Simulation summary

r2SCAN meta-GGA run on Ni2Ga2Al (space group P-3m1) finished: resistivity temperature coefficient α at 300 K = 0.38 % per K, ρ(77 K) = 0.72 μΩ·cm, lowest 8 nm nanowire resistivity among the three axes at 300 K = 19 μΩ·cm, current-weighted electron mean free path at 300 K = 24 nm, Drude lifetime τ_D at T = 300 K = 26 fs, electron thermal conductivity k_e at 300 K (WF law) = 120 W m-1 K-1
r2SCAN meta-GGA run on Ta4NbRh (space group Cmmm) finished: resistivity temperature coefficient α at 300 K = 0.36 % per K, ρ(77 K) = 1.9 μΩ·cm, lowest 8 nm nanowire resistivity among the three axes at 300 K = 18 μΩ·cm, current-weighted electron mean free path at 300 K = 10 nm, Drude lifetime τ_D at T = 300 K = 15 fs, electron thermal conductivity k_e at 300 K (WF law) = 57 W m-1 K-1